{"compound": "A15 Nb3Al", "space_group": "Pm-3n", "system": "(110) surface", "method": "r2SCAN", "work function [eV]": 3.99}
{"compound": "K2Ba2Cu5Ti5F36", "space_group": "P-1", "method": "r²SCAN+U", "volume [Å³ per atom]": 17.2}
{"compound": "Fe3H2", "space_group": "P-31c", "method": "r2SCAN", "magnetic moment [μB per atom]": 1.58}
{"compound": "V3In2Sn5", "space_group": "Cmce", "method": "r2SCAN", "volume [Å³ per atom]": 22.8}